Simulation summary

formula & space group & case & theory & remark & result \\
\hline
B-Ta2O5 & C2/c & Sr on Ta's site & r2SCAN with HSE06 band edges & the host's gap is unsure; the carriers probably lie mostly on the host's atoms & transition level above valence band (+3/+1) 0.66 eV; transition level below conduction band (+3/+1) 4.08 eV; transition level above valence band (+1/-1) 1.28 eV; transition level below conduction band (+1/-1) 3.46 eV; transition level above valence band (-1/-3) 1.79 eV; transition level below conduction band (-1/-3) 2.95 eV \\
gaseous CBr2I & - & name: dibromoiodomethyl radical & CCSD(T)//ωB97X-D3(BJ) & - & adiabatic ionization energy 7.69 eV \\
gaseous Ru(CO)4(N2) & - & name: tetracarbonyl(dinitrogen)ruthenium & PBE0-D3(BJ)//ωB97X-D3(BJ) & not checked against measurements & vertical ionization energy 8.41 eV; adiabatic ionization energy 7.45 eV; adiabatic electron affinity (the anion is in loosely held pieces) 1.63 eV; anion vertical detachment energy (the anion is in loosely held pieces) 2.93 eV \\
hydroxylated m-HfO$_2$($\bar{1}$11) (2.3 terminal OH and 2.3 μ-OH per nm²) & - & band of the O-H stretch of hydrogen-bonded OH bonded to two Hf (the lower in wavenumber of 2 such; one mode per cell) at the reacting site after the step O-H* + Hf(OMe)4 → O-Hf(OMe)3* + MeOH, 1.3 nm² cell & rev-vdW-DF2 & such values missed their lab check in r2SCAN+rVV10; the product may have lower forms & harmonic wavenumber 3098 cm-1 \\
the gas-phase dissociation CF3CF=CH2 → CF3 + CH2=CF & - & parent molecule: 2,3,3,3-tetrafluoropropene & CCSD(T)//ωB97X-D3(BJ) & not checked against measurements & bond dissociation energy at 0 K 4.61 eV \\
Si–N bond rupture upon H$_2$SO$_4$ attack on the silicon nitride model compound Si(NH$_2$)$_2$(OH)-NHSiH$_3$ in aqueous media & - & 3 further explicit waters, etchant at 1 mol/L, its parts already together, associative path & LC-ωPBE-D3(BJ)/SMD//B3LYP-D4 & this method missed its lab check; in ωB97M-V/SMD it lies below a neighboring minimum, so is no barrier from that side & Gibbs energy of the fourth transition state relative to the separated reactants (H transfer, 25 °C) -81.3 kJ/mol \\
zincite (zinc monoxide) & - & As$_{\mathrm{Zn}}$ defect, charge +2, spin 1/2, about C3v symmetry, nucleus: O with 1 As at 1.79 Å and 3 Zn at 2.16 Å, 1.79 Å from the atom with the most spin & r2SCAN on HSE06 geometries & this charge is never the stable one; in a test radical the isotropic part was over 25% off the all-electron value & isotropic ¹⁷O hyperfine coupling a -73.3 MHz; axial ¹⁷O hyperfine coupling b (A∥ = a + 2b) -9.88 MHz \\
Ru(0001) with adsorbed CF$_2$C(O)CHC(CF$_3$)O & - & - & r2SCAN+rVV10//rev-vdW-DF2 & the same calculation in rev-vdW-DF2 missed its lab check & formation energy (against H2O(g), CH4(g), HF(g) and H2(g)) 7.90 eV \\
BN & F-43m & In on B's site, neutral, 1e20 defects/cm³ & PBEsol (partly with r2SCAN force constants) + T-matrix and Boltzmann transport & the same calculation in r2SCAN missed its lab check; from a small supercell, whose images affect the defect strongly & reduction of the lattice thermal conductivity at 300 K 64 %; added thermal resistivity at 300 K 2.1 m K/kW \\
Ni2ZrSn & Fm-3m & - & r2SCAN + Boltzmann transport with electron-phonon scattering & this method missed its lab check & phonon-limited resistivity at 295 K 56.3 μΩ cm; electron mean free path at 295 K, as ρλ over the phonon-limited resistivity 2.43 nm \\
gas-phase reaction BH2(NEtMe) → BH3 + MeN=CHMe & - & - & ωB97M-V//PBE0-D3(BJ) & not checked against measurements; the saddle lies below the separated products & activation enthalpy at 298 K (one step) 206.4 kJ/mol; Gibbs energy of activation at 298 K and 1 bar (one step) 207 kJ/mol; Gibbs energy of activation at 500 K and 1 bar (one step) 207 kJ/mol; Gibbs energy of activation at 700 K and 1 bar (one step) 206 kJ/mol \\
clean (010)-oriented NiSi surface (Pnma convention, b shorter than a and c) & - & surface Ni atom (bonded to 4 Si, and to Cl and Mo of the adsorbate; 0.3 Å above the adsorbate-free surface's top heavy atom) beside intact adsorbed MoOCl4, coverage 0.89 per nm² & r2SCAN+rVV10 & the thin slab distorts; the surface is metastable, as it has a lower form; at best metastable, as a reacted form is lower & shortest bond length Ni-Si 2.26 Å; longest bond length Ni-Si 2.34 Å; bond length Ni-Cl (to the adsorbate) 2.23 Å; bond length Ni-Mo (to the adsorbate) 2.76 Å \\